DFT results

Compound & Case & Method & Remark & Ea,app (from the gas-phase reactant) [eV] \\
\hline
Si2H6(ads) → SiH3SiH2(ads) + H(ads) on Mo(110) at a F precoverage of 7.1 nm⁻² & slab cell with a surface area of 1.12 nm² & RPBE//rev-vdW-DF2 & the barrier may be far too high, as the path may not begin at the reactant's lowest pose; the layer rearranges into a higher form than its reference, and a lower one may exist & -0.60 \\
reaction Ru(EtCp)(dmpd)* → Ru(CH3C(CH)CHC(CH2)CH3)(EtCp)* + H* on Ru(0001) precovered with 1.3 dmpd per nm² & 1.59 nm² cell, dmpd: 2,4-dimethylpentadienyl & rev-vdW-DF2 & this method missed its lab check on clean surfaces' barriers; any barrier to entering the layer is left out & -0.49 \\